Simulation summary

barium aluminum silicide (Ba₄Al₃Si) (space group Pmm2)
functional: r2SCAN meta-GGA
slope of ln(magnetic moment) vs. ln(volume): 0.21
B: 24.4 GPa

calcium lanthanum nickel oxide (CaLaNiO₄) (space group I4mm)
functional: r²SCAN+U
unscreened Drude plasma energy: 2.10 eV
minimum Drude plasma frequency over polarization directions: 0.73 eV
energy of the lowest plasmon mode: 1.73 eV
photon-energy span of the clear window above the plasmon: 0.00 eV
solar absorptance αs (opaque): 75 %
daylight transmittance of a 10 nm film: 82 %